Computed values

[HSE06] Cu2CrSnS4 (P-42m): max. atomic spin moment m_s = 3.586 μ_B
[TM] Ba8Au2AgP (P2/m), V_Au[0], 24-atom cell, chemical potentials of the pure elements (remark: doubtful: it includes the strain energy of another functional's geometry): formation energy E_f = 1.1 eV
[r²SCAN] LaRu2NiGa4 (R-3m), (10-10) facet, 4.8-Å-thick slab: specific surface energy = 1.4 J/m^2
[OFR2] La2Zn2Al3 (P21/m), neutral Zn vacancy, 28-atom cell: D(E) averaged from about 0.4 eV below to about 0.4 eV above E_F = 0.679 states/eV per atom